compound & symmetry & functional & bulk modulus [GPa] & expt. \\
\hline
Ca$_{4}$HfZrO$_{8}$ & Pbam, No. 55 & r²SCAN & 135 & - \\
Sc$_{2}$RuIr & Fm-3m, No. 225 & r²SCAN & 168 & - \\
Sc$_{4}$Pt$_{2}$In$_{5}$ & Pbam, No. 55 & r²SCAN & 84 & - \\
L21 Co$_{2}$TiSn & - & r²SCAN & 172 & - \\
Au$_{3}$Al & Pmmn, No. 59 & r²SCAN & 139 & - \\
anorthite (CaAl$_{2}$Si$_{2}$O$_{8}$) & P-1, No. 2 & r2SCAN+rVV10 & 92 & bulk modulus 80 GPa (anorthite, single crystal, high-pressure X-ray diffraction) \\
SmMnSbO & P4/nmm, No. 129 & r²SCAN & 69 & - \\
TiV$_{2}$O$_{4}$ & P-1, No. 2 & r2SCAN+U & 166 & - \\
PbGe$_{2}$O$_{6}$ & P-31m, No. 162 & r²SCAN & 189 & - \\
HoFeC$_{2}$ & Amm2, No. 38 & PBEsol & 184 & - \\
Nd$_{2}$Ho$_{2}$Ir$_{3}$ & R-3m, No. 166 & r²SCAN & 99 & - \\
CsVTeO$_{6}$ & Imma, No. 74 & r²SCAN & 137 & - \\
Cu$_{2}$CdGeTe$_{3}$S & Cm, No. 8 & r2SCAN+rVV10 & 59 & - \\
AgZn2AlS4 & I-4 & r²SCAN & 76 & - \\
TmOF & P2$_{1}$/c, No. 14 & r²SCAN & 145 & - \\
CaAgAs$_{2}$ & Pnma, No. 62 & r²SCAN & 54 & - \\
Cs3SbS3 & P213 & r2SCAN+rVV10 & 15 & - \\
Ca3Be2Ge4 & C2/m & r²SCAN & 64 & - \\
ZnBe$_{3}$Te$_{4}$ & P-43m, No. 215 & r²SCAN & 57 & - \\
CdZn$_{3}$Se$_{4}$ & I-42m, No. 121 & r2SCAN+rVV10 & 64 & - \\
Sr$_{6}$MgZr(BO$_{3}$)$_{6}$ & R-3, No. 148 & r²SCAN & 83 & - \\
AcPt$_{2}$In$_{4}$ & Pnma, No. 62 & PBEsol & 97 & - \\
Sc$_{3}$Pd$_{4}$ & R-3, No. 148 & r²SCAN & 121 & - \\
La$_{3}$AuO & Pnma, No. 62 & r²SCAN & 69 & - \\